Computed values

Formula, Space group, Functional, Remark, Energy of mixing from Sc2GeO5 and Ga2GeO5 in the C2/c structure [meV/atom]
Sc4Ga2Ge3O15, Cc, OFR2, doubtful: it includes the strain energy of another functional's geometry, 15.38